hafnium disulfide (Pnma); HSE06; computed direct band gap 1.313 eV
Na2GeClBr3 (Immm); rev-vdW-DF2; atomic volume 31.0 A^3/atom
α-O (C2/m), at 3 GPa; BLYP+D3; computed E_gap 0.74 eV
AsBi3P2 (Cm); r²SCAN+D3(BJ); m_e* 0.20 mₑ
ordered CaSi0.5Ge0.5O3 (Fm-3m); MACE-MPA-0 (machine-learned potential); Θ_D (elastic) 835.5 K
Sn3AsO4F3 (R3); LDA (remark: doubtful); orientationally averaged effective hole mass (harmonic average) 3.829 mₑ
ordered Sb2Te1.25S1.75 (Pm); r²SCAN+D3(BJ); atomic volume 29.1 A^3/atom
RuRh2Pt (I4/mmm); HSE06; electronic density of states near the Fermi level (within about 0.2 eV) 0.834 states/eV per atom; average band velocity magnitude at E_F 5.867 10⁵ m/s
HgZn2Se3 (C2); PBEsol; formation energy -0.40 eV/atom
ordered BiSbS0.5Se0.5Te2 (Cm), uniaxial strain ∥ [001]: +2%; rVV10; atomic volume 32.6 A^3/atom
LaBN2 (R-3m); PBEsol; computed direct band gap 3.129 eV
Pb2C (I-4m2); r2SCAN; electronic density of states near the Fermi level (within about 0.2 eV) 0.484 states/eV per atom
V2WRh (P4/mmm); PET-OMat-S (machine-learned potential); G_H 71.55 GPa; E_Hill 193.6 GPa; C11 307.6 GPa; C12 195.5 GPa; C13 162.6 GPa; C33 319.0 GPa
Ti5Ru (P4/mmm); r2SCAN; atomic volume 16.3 A^3/atom
DyIrSi3 (I4mm), uniaxial strain ∥ [100]: -2%; PBEsol+SOC; electronic density of states near the Fermi level (within about 0.2 eV) 1.536 states/eV per atom; largest atomic spin magnetic moment 4.501 μ_B; largest magnitude of the atomic orbital moment μ_L 2.803 μ_B; vs observed: unstrained DyIrSi3 (I4mm): ordered moment = 8.7 μB (for Dy, average moment, incommensurate modulated structure, 161Dy Mossbauer)
WPdPt (Cmcm), ε_biax = +3.6% in the (100) plane, all other strains zero; PBEsol; electronic density of states near the Fermi level (within about 0.2 eV) 0.660 states/eV per atom; strain energy 75.91 meV/atom; average in-plane stress (σ_xx + σ_yy)/2 (tensile > 0) 20.70 GPa
YMn2Cd (R3m); PBEsol (remark: doubtful); C12 15.30 GPa; C13 58.04 GPa; C33 76.49 GPa; C44 53.59 GPa; largest atomic spin magnetic moment 1.814 μ_B; ν (Hill average) 0.298
K2PbSnBi2 (P3m1); PBEsol (remark: without LO-TO splitting); highest phonon wavenumber at q = 0 (without LO–TO splitting) 146 1/cm
B2 CoAl (Pm-3m), +4.5% shear strain between [001] and [110]; PBEsol+DMFT; largest lasting magnetic moment of any d shell in the paramagnetic regime 0.143 μ_B; maximum short-time (τ = 0) d-shell moment 1.314 μ_B; quasiparticle mass enhancement 1/Z 1.378
ordered AlP0.25As0.75 (Pm); r²SCAN0; computed direct band gap 3.302 eV
CaHgSe2 (R-3m); PBEsol (remark: doubtful: the cell is unstable against strain in DFT); E_Hill 58.28 GPa; ν (Hill average) 0.348; v_L (polycrystal) 3.697 km s⁻¹; v_t (polycrystal) 1.786 km s⁻¹; Θ_D (elastic) 206.0 K
AlBN2 (Pm), -0.75% biaxial strain in the (100) plane; HSEsol; computed direct band gap 4.378 eV
half-Heusler ZrRhBi; BLYP; computed E_gap 0.70 eV
vacancy-ordered double perovskite Rb2TiCl6 (Fm-3m); HSE06; computed E_gap 3.52 eV
Ba2HgBiSb (P2_1/m); PET-OMAD-S (machine-learned potential); atomic volume 37.5 A^3/atom
NbVW (P-3m1); HSE06; atomic volume 15.5 A^3/atom
rutile-type iridium oxide, uniaxial strain ∥ [100]: +2%; PBEsol; λ_e-ph 0.157; electron MFP at 300 K 16.06 nm
In2Se (P-3m1), -0.5% biaxial strain in the (11-20) plane; PBEsol; atomic volume 26.0 A^3/atom
Rb2Ag2HfS4 (C222); HSE06; formation energy -1.16 eV/atom
ZrAuGa (F-43m); PBEsol on HSE06 bands with spin–orbit coupling; isotropically averaged electron mobility μ_e at 300 K 408.6 cm²/Vs; electron mobility μ_e in the loading direction at T = 300 K 408.6 cm²/Vs; electron mobility μ_e at 300 K averaged over directions normal to the stress axis 408.6 cm²/Vs
Pd3In (Pm-3m), +1.6% strain along [110], no Poisson relaxation; r2SCAN; nearest-neighbor distance averaged over all atoms 2.828 angstrom; minimum first-shell distance around Pd 2.828 angstrom; d_max from Pd to its first coordination shell 2.873 angstrom
Cd4Zn3S5Te2 (R3m); PBEsol; C44 14.39 GPa; ν (Hill average) 0.354; v_L (polycrystal) 3.976 km s⁻¹; v_t (polycrystal) 1.889 km s⁻¹; Θ_D (elastic) 217.4 K